Computed values

With r2SCAN-L, we obtain for a neutral vacancy on the Mo sublattice (V_Mo) (site 2 of 3) in monoclinic Nb6Mo5Co in C2/m (24-site supercell, all Δμ = 0 relative to the elemental phases) (remark: doubtful: it includes the strain energy of another functional's geometry) a ΔEf of 2.74 eV.
With PET-OMat-S (machine-learned potential), we obtain for a neutral vacancy on the Nb sublattice (V_Nb) (site 4 of 6) in orthorhombic Nb13Au3 in Pmmm (Nb-rich case, periodic cell with 32 atoms) a ΔEf of 2.60 eV.
Calculations on a neutral C vacancy in TlCrC2O6 in R-3 (30-atom cell, from the pure elements) with PBEsol yield a ΔEf of 3.56 eV.
With r2SCAN+SOC, we obtain for a neutral vacancy on the Pd sublattice (V_Pd) in monoclinic Pt5Pd2Zn in C2/m (32-site supercell, all Δμ = 0 relative to the elemental phases) (remark: doubtful: it includes the strain energy of another functional's geometry) a ΔEf of 1.33 eV.
Calculations on a neutral N vacancy in Al3BN2P2 in P-4m2 (64-atom cell, from the pure elements) with LDA (remark: doubtful: it includes the strain energy of another functional's geometry) yield a ΔEf of 5.52 eV.
With HSE06, we obtain for a neutral Rh vacancy in TiRh2Al8 in Immm (33-atom cell, from the pure elements) (remark: doubtful: it includes the strain energy of another functional's geometry) a ΔEf of 4.10 eV.
With HSE06, we obtain for a neutral Sc-on-Zr antisite in ScZrRuAg in P4mm (32-atom cell, from the pure elements) (remark: doubtful: it includes the strain energy of another functional's geometry) a ΔEf of -0.59 eV.
Calculations on a neutral vacancy on the Zn sublattice (V_Zn) (site 1 of 3) in rhombohedral Mg3La2Zn3 in R3m (32-site supercell, all Δμ = 0 relative to the elemental phases) with r2SCAN+SOC yield a ΔEf of 0.71 eV.
Calculations on a neutral Rh-on-Mg antisite in MgRh2Zn in P4/mmm (32-atom cell, from the pure elements) with PBEsol yield a ΔEf of 1.41 eV.
Calculations on a neutral vacancy on the Au sublattice (V_Au) in tetragonal La2Ni3AuAs4 in P-4m2 (40-site supercell, all Δμ = 0 relative to the elemental phases) with r2SCAN yield a ΔEf of -0.28 eV.
Calculations on neutral interstitial H (H_i) in tetragonal YNi12 in I4/mmm (26-site supercell, all Δμ = 0 relative to the elemental phases) with SevenNet-l3i5 (machine-learned potential) yield a ΔEf of -0.27 eV.
Calculations on the neutral N self-interstitial (N_i) in rhombohedral Ti4MoC4N in R-3m (40-site supercell, all Δμ = 0 relative to the elemental phases) with r2SCAN yield a ΔEf of 3.87 eV.